BaTaN3 (Cmcm)
functional: HSE06 hybrid DFT
remark: doubtful
mean electron mass: 0.52 electron masses

Y4BNS2 (P2/m)
functional: r2SCAN meta-GGA
remark: doubtful
resistivity at 300 K: 52.9 μΩ cm

Sr2IrZnC (P4/mmm), on the lattice of Sr2IrAuC
functional: r2SCAN+SOC
density of states within about 0.2 eV of the Fermi level: 0.462 states/eV per atom

Rb2CdF2I2 (I4/mmm)
functional: SevenNet-0 (machine-learned potential)
remark: without LO-TO splitting
top optical phonon: 187 cm⁻¹